Calculated properties

compound	symmetry	theory	average atomic basin volume of calcium from Bader analysis [Å^3]	average atomic basin volume of gold from Bader analysis [Å^3]	average atomic basin volume of tin from Bader analysis [Å^3]	average atomic basin volume of nitrogen from Bader analysis [Å^3]
calcium gold tin nitride Ca<sub>4</sub>AuSnN<sub>2</sub>	Amm2	r2SCAN	14.3	34.4	34.4	21.0